DFT results

| Crystal | Symmetry | Theory | 5p-projected electron count per Cs site in the occupied bands | Occupied Cs 5p band centre relative to EF [eV] | 5d-projected electron count per Gd site in the occupied bands | 4f-projected electron count per Gd site in the occupied bands | Occupied Gd 4f band centre relative to EF [eV] | 5d-projected electron count per Au site in the occupied bands |
|---|---|---|---|---|---|---|---|---|
| CsGdAuTe3 | Cmcm | r2SCAN+rVV10 | 6.0 | -8.42 | 2.1 | 7.1 | -4.90 | 9.7 |